MACE-MPA-0 (machine-learned potential) run on HfVMn (Imma) finished: lowest optical-branch frequency at the BZ center (negative for an imaginary mode) = 114.5 cm⁻¹
GGA-PBE run on zinc-blende CdS (F-43m), +1.5% biaxial strain in the (111) plane, other dimensions held finished: lowest optical-branch frequency at the BZ center (negative for an imaginary mode) = 203.2 cm⁻¹